DFT results

| Compound | Symmetry | Case | Theory | Result |
|---|---|---|---|---|
| AgCu3Te4Ti | P-43m | hydrogen interstitial | the study of a defect (r2SCAN, against HSE06's band edges) | defect's formation energy in mid-gap, under the growth that favours it 1.81 eV; formation energy of interstitial H⁺ at the valence-band top, from H2 gas 1.14 eV |
| HfNiS2 | P3m1 | hydrogen interstitial | the study of a defect (r2SCAN, against HSE06's band edges) | defect's formation energy in mid-gap, under the growth that favours it 1.58 eV |